r2SCAN+SOC run on HfZrPd₄In₂ in P6̄m2 finished: average DOS within approximately ±0.4 eV of the Fermi level = 0.545 states/eV per atom
HSE06 run on Si₂Te₃ in P3̄1m finished: theoretical bandgap = 0.00 eV; vs experiment: Si2Te3 (P-31c): band gap 2.2 eV
PBEsol run on CsK₂RhO₂ in I4/mmm, neutral K-on-Cs antisite defect (K_{Cs}), 30-atom cell finished: total magnetic moment per cell = 10 μ_B, largest local magnetic moment (spin contribution) = 1.091 μ_B
r²SCAN run on MnPd₂In in Fm3̄m, (110) slab, 6.7 Å film finished: surface energy = 1.21 J/m2
WC run on NaLi₂CrO₄ in I4̄2m, (100) slab, 12.5 Å film (remark: doubtful: it includes the strain energy of another functional's geometry) finished: surface energy = 0.73 J/m2
MACE-MPA-0 (machine-learned potential) run on VRuCoGa in F4̄3m, (110) slab, 4.1 Å film finished: surface energy = 1.95 J/m2
PBEsol run on NbMo₄Pt₂Cu in P4̄m2, Pd-for-Cu substitution (Pd_{Cu}), 1 in 4 finished: average DOS within approximately ±0.4 eV of the Fermi level = 0.787 states/eV per atom
r²SCAN run on TiPdIn in P6̄2m, (101̄0) slab, 4.4 Å film finished: magnetic moment per atom = 0.31 μB per atom